C15 ScAl2 was studied in DFT-PBEsol, where its bulk modulus B equals 93 GPa. Within DFT-PBEsol, TiCu2Ga (Fm-3m) is found to have a bulk modulus B of 151 GPa. ordered In0.5Al0.5N (R-3m) ([1-100]–[0001] shear strain: +2.25%) was studied in DFT-PBEsol, where its bulk modulus B equals 214 GPa. Within DFT-PBEsol, TiAl2Ru3 (P4/mmm) is found to have a bulk modulus B of 224 GPa.